Task: estimate the r2SCAN+rVV10 result for the ligand transfer F* + PCl3 → Cl* + PFCl2, which hands Cl to a top Si atom (originally bonded to 3 O and 1 F) on (101) surface of α-cristobalite SiO<sub>2</sub> with 4.9 F/nm² (surface unit cell of 1.63 nm²).
Answer: length of the newly formed Cl-Si bond in the product 2.01 Å